Task: estimate the BEEF-vdW result for Ni8B3C (P422) (remark: doubtful: the cell and its end members may not have kept one structure).
Answer: energy of mixing from Ni2B and Ni2C in the I4/mcm structure -0.494 meV/atom

Task: estimate the PET-OMat-S (machine-learned potential) result for Ni8BC3 (P422) (remark: doubtful: the cell and its end members may not have kept one structure).
Answer: energy of mixing from Ni2B and Ni2C in the I4/mcm structure 13.06 meV/atom